With r2SCAN meta-GGA, we obtain for the (10-10) surface of ScGaAl2O6 (P-3m1) (5.4 Å film) a calculated band gap Eg of 2.81 eV. With DFT (PBEsol), we obtain for V5Se2S2 (C2/m) an average DOS within approximately ±0.4 eV of the Fermi level of 0.669 states/eV per atom. With HSE06 hybrid DFT, we obtain for the (10-10) face of K2Mg2Si2O7 (P-31m) (4.4 Å film) a ⟨dNN⟩ of 1.834 Å, a separation of the film's two opposite outermost atomic planes of 3.434 Å and a min. internuclear distance of 1.636 Å. With DFT (PBEsol), we obtain for MnGaSn (I4/mmm) a length of lattice vector a of 4.075 Å, a unit-cell edge length c of 12.23 Å, a density ρ of 7.961 g/cm³, a ⟨dNN⟩ of 2.619 Å and a min. internuclear distance of 2.584 Å. Calculations on BaSF (C2/m) with HSE06 hybrid DFT yield an E_form of -2.82 eV atom⁻¹. Calculations on a two-dimensional crystal of Mn2GeI6 (P-31m) (1 layer) with LDA (VWN) (remark: not the ground state) yield a calculated band gap Eg of 1.34 eV. With r2SCAN meta-GGA, we obtain for neutral antisite silicon on the palladium sublattice (11-fold site) in YPd5Si (P4/mmm) (28-atom cell) a maximum displacement of a host atom from its unrelaxed position of 0.140 Å. With vdW-DF2, we obtain for a neutral nickel self-interstitial in LaPtNiAl (R3m) (32-atom cell, from the pure elements) (remark: doubtful: it includes the strain energy of another functional's geometry) a formation enthalpy of 0.83 eV.